DFT results

clean (10-10) surface of GaN, Cl atom (bonded to Ga of the surface) of reacted SiHCl3 (split into Cl2HSi (on Ga and N) and Cl (on Ga)), θ = 1.01 nm⁻²; r²SCAN ΔSCF on r²SCAN+rVV10 geometries (remark: not checked against measurements; other products may be lower); Cl 2p3/2 core-level shift (CLS) from the line of Cl bound to Si in gas-phase SiHCl3 -3.10 eV; initial-state term of ΔEB(Cl 2p3/2) relative to Cl attached to Si in SiHCl3 gas -1.28 eV; Cl 2p3/2 core-level shift minus its initial-state part, relative to Cl bonded to Si in gas-phase SiHCl3 -1.82 eV
clean Cu(100), Cl atom (bonded to 4 Cu of the surface) of the adsorbed product of the step WCl5 → WCl4* + Cl*, θ = 0.99 nm⁻²; r²SCAN ΔSCF on r²SCAN+rVV10 geometries (remark: not checked against measurements; may be in another magnetic state; the product may have lower forms); Cl 2p3/2 binding energy shift relative to Cl bonded to H in gas-phase HCl (work function of the adsorbate-free surface added) -4.50 eV; Cl 2p3/2 BE shift, initial-state part (adsorbate-free surface WF added, reference: Cl bonded to H in gas-phase HCl) 0.32 eV; electronic relaxation part of the work-function-corrected chlorine 2p3/2 XPS shift vs. Cl attached to H in HCl vapour (Φ of the adsorbate-free surface added) -4.82 eV
clean Al(111), Cl atom (bonded to Ta, and to Al of the surface; Cl-Ta 2.46 Å, Cl-surface Al 2.59 Å) of intact adsorbed TaCl5, θ = 0.91 nm⁻²; RPBE ΔSCF on r²SCAN+rVV10 geometries (remark: not checked against measurements); ΔEB(Cl 2p3/2) + Φ(adsorbate-free surface), relative to the average over 5 Cl bonded to Ta in gaseous TaCl5 -3.47 eV
clean Rh(111), Cl atom (bonded to Mo) of intact adsorbed MoCl5, θ = 1.01 nm⁻²; RPBE ΔSCF on r²SCAN+rVV10 geometries (remark: not checked against measurements; includes a rearrangement of the slab; a charge-transfer final state, so the main line may lie higher); Cl 2p3/2 binding energy shift relative to Cl bonded to H in gas-phase HCl (work function of the adsorbate-free surface added) -5.01 eV